Simulation summary

orthorhombic SnCu₆Ge [#25], +1% uniaxial strain along [001] by SevenNet-0 (machine-learned potential) -> E_strained − E_unstrained 0.184 meV atom⁻¹, tension-positive uniaxial stress 0.427 GPa
w-BN [P63mc], +1.5% biaxial strain in the (0001) plane by non-SCC DFTB (tight binding) -> E_strained − E_unstrained 6.326 meV atom⁻¹, ⟨σ∥⟩ (tension positive) 10.16 GPa
trigonal Ga₅BAs₆ [#156], +1.5% biaxial strain in the (10-10) plane by SevenNet-l3i5 (machine-learned potential) -> E_strained − E_unstrained 3.448 meV atom⁻¹, ⟨σ∥⟩ (tension positive) 1.667 GPa
orthorhombic silicon(IV) oxide [#33], -3% uniaxial strain along [001] by MACE-MPA-0 (machine-learned potential) -> E_strained − E_unstrained 2.741 meV atom⁻¹, tension-positive uniaxial stress -1.947 GPa
tetragonal WMoO₆ [#123], +1.5% biaxial strain in the (001) plane, other dimensions held by PBE -> E_strained − E_unstrained 10.94 meV atom⁻¹, ⟨σ∥⟩ (tension positive) 8.386 GPa
NiCu5 [C2/m], -2.25% biaxial strain in the (001) plane by PET-OMat-S (machine-learned potential) -> E_strained − E_unstrained 11.86 meV atom⁻¹, ⟨σ∥⟩ (tension positive) -7.712 GPa
C [Fd-3m], +2% biaxial strain in the (110) plane by PBEsol+D3(BJ) -> E_strained − E_unstrained 16.15 meV atom⁻¹, ⟨σ∥⟩ (tension positive) 23.51 GPa
orthorhombic SnHfO₄ [#65], -1.5% biaxial strain in the (001) plane by LDA -> E_strained − E_unstrained 6.138 meV atom⁻¹, ⟨σ∥⟩ (tension positive) -5.451 GPa
monoclinic PtHfSe₄ [#12], +1% biaxial strain in the (100) plane by rev-vdW-DF2 -> E_strained − E_unstrained 1.427 meV atom⁻¹, ⟨σ∥⟩ (tension positive) 1.017 GPa
orthorhombic Rh₃Ir₃HfAs₄ [#38], -2% biaxial strain in the (100) plane by MACE-MPA-0 (machine-learned potential) -> E_strained − E_unstrained 7.361 meV atom⁻¹, ⟨σ∥⟩ (tension positive) -3.858 GPa
GeSb₂Se₂Te₂, 2D form, +1.2% biaxial strain in its plane by CHGNet 0.3.0 (machine-learned potential) -> E_strained − E_unstrained 0.721 meV atom⁻¹, mean in-plane stress (σxx + σyy)/2 (negative in compression) 0.528 N/m
rhombohedral TiMg₂SiO₆ [#146], +3% uniaxial strain along [0001], other dimensions held by LDA -> E_strained − E_unstrained 7.856 meV atom⁻¹, tension-positive uniaxial stress 8.712 GPa